Calculated properties

Compound & Space group & Case & Method & Remark & Result \\
\hline
reaction AlH2(acac)* → AlH(acac)* + H* on Al-terminated Ni2Al3(10-11) & - & acac: acetylacetonate & harmonic transition-state theory on RPBE//rev-vdW-DF2 & - & log10 of the backward rate constant in s⁻¹ (300 °C, per site at unit coverages) 9.1; log10 of the reaction probability per collision from the gas (300 °C) 0.0 \\
HfF$_{4}$(100) + 1 HfF$_{4}$ unit & - & reaction Hf* + 4 F* + 2 H(Me2amd)(g) → HfF2(Me2amd)2(g) + 2 HF(g) (Me2amd = N,N'-dimethylacetamidinate) at the added Hf atom (originally bonded to 6 F), 1.52 nm² slab cell & ωB97M-V//r2SCAN+rVV10 & r2SCAN+rVV10 missed its lab check on which materials etch & overall reaction energy per atom removed 2.69 eV \\
reaction Ru(cymene)(chd)* → Ru(cyclo[CH2CHCHCHCHCH])(cymene)* + H* on Ru(10-15) precovered with 5.9 CO per nm² & - & 1.69 nm² cell, chd: 1,3-cyclohexadiene, cymene: p-cymene & harmonic transition-state theory on rev-vdW-DF2 & this method missed its lab check on clean surfaces' barriers; the barrier may be too high, as the path starts above the reactants' lowest state; any barrier to entering the layer is left out; may be too fast, as any rise to the separated fragments isn't counted & log10 of the reaction probability per collision from the gas (300 °C, if the layer doesn't block it) 0.0 \\
Si-C bond-breaking step in wet etching of low-k OSG (modeled by the Si(OSiH$_{3}$)(OH)$_{2}$-CH$_{3}$ cluster) by HF plus H$_{3}$O⁺ in water & - & associative route in 1 M pre-associated etchant with 3 extra explicit solvent waters & PBE0-D3(BJ)/SMD//B3LYP-D4 & this method missed its lab check; the change with temperature is unreliable & log10 of the Eyring rate per bond in s⁻¹ (80 °C, 1 mol/L of preassociated etchant) -12.2 \\
wurtzite (B4) ZnO with a bare (10-10) surface & - & surface Zn atom (bonded to 3 O, and to O of the adsorbate; 0.1 Å above the adsorbate-free surface's top heavy atom) beside reacted acetic acid (split into C2H3O2 (on Zn) and H (on O)), θ = 0.75 nm⁻² & r2SCAN+rVV10 & other products may be lower & shortest bond length Zn-O 1.90 Å; longest bond length Zn-O 2.00 Å; bond length Zn-O (to the adsorbate) 1.96 Å \\
pristine (100) face of ZrN & - & ordered monolayer of the thiol C18H38S (R-SH → RS* + ½ H2, R = octadecyl) & BEEF-vdW on rev-vdW-DF2 geometries & this kind of calculation missed its lab check & packing density with the lowest energy per molecule (out of 3.18, 3.82 and 4.77) 4.77 molecules/nm² \\
V_O + F near the interface of a-ZrO$_{2}$ on a-Al$_{2}$O$_{3}$ & - & in the amorphous Al$_{2}$O$_{3}$, 0.1 Å away from interface 1 & DFT (r2SCAN) & one site in one model; includes a wider rearrangement of the stack; a lower structure may be missing; not checked against measurements & binding energy (positive if bound) relative to interstitial F 5.5 Å into the amorphous Al2O3 (Fermi level at the VBM of amorphous ZrO2) 1.84 eV; binding energy (positive if bound) relative to interstitial F 5.5 Å into the amorphous Al2O3 (Fermi level at mid-gap of amorphous ZrO2) 1.84 eV \\
hydroxylated α-Al$_{2}$O$_{3}$(0001) with 5.1 terminal OH and 5.1 bridging OH per nm² & - & reaction O-H* + SiH3(NiPr2) → O-SiH3* + HNiPr2 (first ligand exchange), in-plane supercell area 1.37 nm² & ωB97M-V//r2SCAN+rVV10 & r2SCAN+rVV10 missed its lab check on barriers & activation barrier (from the adsorbed state) 0.89 eV; transition-state energy (relative to the separated reactants) 0.13 eV; reverse barrier (from the adsorbed products) 1.49 eV; overall barrier (largest rise from any state to a later one, desorption included) 0.89 eV \\
hydroxylated monoclinic HfO$_{2}$(-111) slab carrying 2.3 bridging and 2.3 terminal OH groups per square nanometer & - & band of the antisymmetric Hf-O stretch of O bonded to four Hf (mixed with the Hf-O stretch of OH bonded to two Hf; one mode per cell) at the reacting site after the step O-HfCl3* + H2O → O-HfCl2(OH)* + HCl (earlier: HfCl4 binds at O-H and loses Cl as HCl), 1.3 nm² per periodic cell & r2SCAN+rVV10 & such values missed their lab check in r2SCAN+rVV10; the product may have lower forms; less sure, as it couples to atoms that were held & harmonic wavenumber 517 cm-1; harmonic wavenumber with D in place of H 506 cm-1 \\
pristine (0001) facet of h-La$_{2}$O$_{3}$ & - & reaction La* + 3 HCl(g) + pyridine(g) → La vacancy holding 3 H + LaCl3(py)(g) (py = pyridine) at a top La atom (originally bonded to 6 O), 1.20 nm² slab cell & RPBE//r2SCAN+rVV10 & not checked against measurements & overall reaction energy per atom removed -2.72 eV \\
subsurface interstitial F under the Co/Si-terminated CoSi(100) surface & - & 1.3 F atoms/nm², most stable site 2.15 to 4.3 Å deep & r2SCAN+rVV10 on rescaled rev-vdW-DF2 geometries & the same calculation in rev-vdW-DF2 missed its lab check on pure metals; the slab may have a lower magnetic state; the clean slab may be magnetic & absorption energy (F taken from gaseous HF minus ½ H2, negative if exothermic) 4.85 eV \\
reaction Al(CH3)3* → Al(CH3)2* + CH3* on Rh(111) precovered with 1.3 hfac per nm² & - & 1.57 nm² cell, hfac: hexafluoroacetylacetonate & harmonic transition-state theory on RPBE//rev-vdW-DF2 & an adsorbed state may be short-lived; may be too fast, as any rise to the separated fragments isn't counted & log10 of the forward rate constant in s⁻¹ (200 °C) 11.6; log10 of the forward rate constant in s⁻¹ (300 °C) 11.8; log10 of the forward rate constant in s⁻¹ (400 °C) 11.9 \\
Ta2Si & I4/mcm & free-standing 0.41 nm thick (100) film, 4 atomic layers, both faces Si-terminated, 300 K, current along [001], by projection on atomic spheres & DFT (r2SCAN) & - & share of the ballistic conductance (layer 1 from the top, Si) 11.4 %; share of the ballistic conductance (layer 2 from the top, Ta) 38.6 % \\
Zr & P6$_{3}$/mmc & vacancy-trapped fluorine, fluorine with 5 Zr in its first coordination shell & PBEsol on rescaled r2SCAN geometries & not checked against measurements & binding energy of interstitial F to the vacancy (positive if they attract, without zero-point energy) 0.56 eV; binding energy of interstitial F to the vacancy (positive if they attract, with zero-point energy from r2SCAN) 0.56 eV \\
amorphous GaZnO_x (Ga/Zn = 1/5) & - & Zn atom (bonded to 4 O; 2.55 Å from the defect) at interstitial H (charge -1; as a hydroxyl; nearest metals Zn at 2.4 Å, Zn at 2.5 Å, Zn at 2.5 Å, Zn at 2.6 Å and Ga at 2.8 Å) & DFT (r2SCAN) & such values missed their lab check; a learned potential made the glass; metals trap two of the electrons, and in HSE06 such forms are almost never as stable as charge +1; includes a lasting rearrangement of the glass & quadrupole coupling C_Q of ⁶⁷Zn 29.6 MHz; field-gradient asymmetry η 0.52 \\
interstitial N at the coincidence interface of C54 TiSi2(001) with N-terminated wurtzite AlN(000-1) & - & one solute per 0.79 nm² of interface, 4:9 surface-cell match, rotation angle 0.1°, AlN under 2.5% and 1.9% in-plane strain, a shortest, c longest & DFT (r2SCAN) & this method missed its lab check; an idealized interface, with no sites tried inside the AlN; on the faces it's nearly two separate defects; the fracture surfaces are metastable; may depend strongly on the coverage; the conductor would break within itself first & Rice-Wang change in the work of separation per solute atom (negative if embrittling) (solute on the TiSi2 fracture surface) -0.54 eV; change in the work of separation per area (solute on the TiSi2 fracture surface) -0.11 J/m² \\